Simulation summary

We ran HSE06-D3(BJ)//r2SCAN+rVV10 on the etch step (*O)3Si(OH) + HF(g) + NH3(g) → (*O)2SiF(OH) + *OH + NH3(g) (HF breaking the Si-O back bond, with NH3 as the proton's relay) on amorphous SiO₂ surface with 1.4 free OH/nm² (at the Si atom initially coordinated to four O atoms at 1.62, 1.63, 1.65 and 1.66 Å, breaking the 1.66 Å bond, 1.45 nm² supercell) (remark: r2SCAN+rVV10 missed its lab check on barriers; a higher saddle may lie on the way; one patch of a glass that a learned potential made; one site of one small amorphous model; the saddle covers only a later part of the step; the saddle may be that of another motion; the surface is metastable, as it has a lower form) and found that its barrier height above the first point on the reaction path is 0.28 eV and its ETS (relative to separated reactants) is -1.40 eV.